A neutral N vacancy (site 3 of 5) in TaWMo3N5 (space group P3m1) (40-atom cell, from the pure elements) was studied in SevenNet-0 (machine-learned potential), where its energy of formation equals 2.10 eV.
ScZr2P (space group Cmcm) was studied in r2SCAN+SOC, where its density of electronic states g(E) within roughly 0.4 eV on either side of the Fermi level equals 0.833 states/eV per atom.
Within LDA, the SrCO₃ (110) surface (space group Ama2) (10.7 Å film) (remark: doubtful: it includes the strain energy of another functional's geometry) is found to have an E_surf of 0.41 J m-2.
A selenium-for-sulfur substitution (Se(S)) (site 2 of 3) in orthorhombic Cu₂ZnGeS₄ (1 in 16) was studied in PBEsol, where its substitutional energy equals 0.42 eV.